Within r²SCAN, the lutetium selenide Lu2Se3 (C2/m) is found to have a mean distance d_avg of the 6 nearest atoms from the Lu site of 2.807 Å. Within r²SCAN, K2LuInO4 (P2/m) is found to have a mean distance d_avg of the 6 nearest atoms from the Lu site of 2.248 Å. LuAuO2 (P63/mmc) (on the lattice of ScAuO2) was studied in HSE06, where its mean distance d_avg of the 6 nearest atoms from the Lu site equals 2.148 Å. the sodium actinium lutetium selenide Na2AcLuSe4 (P2/m) was studied in r²SCAN, where its mean distance d_avg of the 6 nearest atoms from the Lu site equals 2.874 Å.